Within HSE06, a vacancy on the Ga sublattice in luzonite-type In0.25Ga0.75P (remark: further charges may be stable) is found to have an ε(+3/+1) − E_v of 0.28 eV, an E_c − ε(+3/+1) of 1.77 eV, an ε(+1/−3) − E_v of 1.13 eV and an E_c − ε(+1/−3) of 0.92 eV.
Mg replacing Al in AgAlSeS in Cc (in the growth regime where the defect forms most readily) was studied in r2SCAN with HSE06 band edges, where its defect formation energy at mid-gap equals 0.29 eV.
Within r2SCAN with HSE06 band edges, the H interstitial in pyrite-type SiN2 (in the growth regime where the defect forms most readily) is found to have a formation energy at the VBM for charge state +1 of 1.64 eV, a formation energy at the VBM for charge state 0 of 4.39 eV and a formation energy at the VBM for charge state -1 of 6.81 eV.
A random alloy of Gd1.25La0.75Sn2O7 in Fd-3m was studied in r2SCAN, where its mean first-shell distance R for Gd–O pairs equals 2.48 angstrom and its mean first-shell distance R for La–O pairs equals 2.54 angstrom.